DFT results

With SCAN, we obtain for C2 Ge5 Pb1 (P3m1) (at 16 GPa) (remark: doubtful: the k-mesh, or the interpolation on it, may be too coarse) a density of states within about 0.2 eV of the Fermi energy of 0.251 states/eV per atom.
Calculations on Ge5 S2 Se3 (C2/m) (at 0.5 GPa) with PBEsol yield a volume per atom of 20.4 Å³ per atom.